First-principles data

compound	symmetry	system	method	remark	result
YTiN₂	R-3m, rhombohedral	-	HSE06 hybrid DFT	without LO-TO splitting	ω_max(Γ) 601 1/cm
LiNi₂Au₉	P-3m1, trigonal	-	r2SCAN meta-GGA	-	cell volume per atom 16 Å3/atom
inverse perovskite Sr₃PbO	-	-	HSE06 hybrid DFT	-	computed band gap 0.2 eV
TaIr2Cu	P4/mmm	-	r2SCAN meta-GGA	-	crystallographic density Dx 18.20 g/cm³; nearest-neighbor distance averaged over all atoms 2.687 angstrom; unit-cell edge length a 3.997 angstrom; length of lattice vector c 3.593 angstrom; mean bond length between the Ir site and its 12 nearest neighbours 2.733 angstrom
Rb₂AuCuSe₂	C2/m, monoclinic	-	r2SCAN meta-GGA	-	ΔHf -0.9 eV per atom
Al₇P₄As₃	R3m, rhombohedral	-	DFT (PBEsol)	-	CBM effective mass 0.32 m₀
Na₂LiAg₃C₆	R32, rhombohedral	-	r2SCAN meta-GGA	-	cell volume per atom 20 Å3/atom
GaAl₄N₂Sb₃	I-4m2, tetragonal	-	DFT (PBEsol)	-	cell volume per atom 19 Å3/atom
Cs₂Li₄Br₅Cl	I-42m, tetragonal	at 0.5 GPa	TASK	-	computed band gap 7.3 eV
Mo6AgNi	Pm-3	-	MACE-MPA-0 (machine-learned potential)	-	bulk modulus B 281 GPa
LuBrI₂	P2₁/m, monoclinic	+1.5% biaxial strain in the (010) plane	r²SCAN0	-	computed direct band gap 4.482 eV
ZrRu₃B	Pm-3m, cubic	on the lattice of TaRu3B	DFT (PBEsol)	-	mean density of states in a window of roughly ±0.2 eV centred on EF 0.497 states/eV per atom; intraband plasma frequency ωp (isotropic average) 4.880 eV; orientationally averaged ρλ figure of merit 11.43 10⁻¹⁶ Ω m²
TaSi₃CGe₃	Pmm2, orthorhombic	-	HSE06 hybrid DFT	-	lowest ω_opt(Γ) (< 0 if imaginary) 79.91 1/cm
TiIrPt	P6₃/mmc, hexagonal	-	r2SCAN meta-GGA	-	basal-plane ρe-ph at 300 K 46.60 μΩ·cm; e-ph resistivity at 300 K (I ∥ c) 31.71 μΩ·cm; λ 0.616; mean free path of electrons at 300 K 4.428 nm
CdSiN₂	I-42d, tetragonal	at 4 GPa	BLYP+D3(BJ)	-	computed band gap 2.0 eV
La3CaAu	Pm-3m	-	HSE06 hybrid DFT	-	computed band gap 0.0 eV